At the DFT-PBEsol level, MoRu (space group R-3m, #166) shows an average volume per atom of 14 Å3/atom.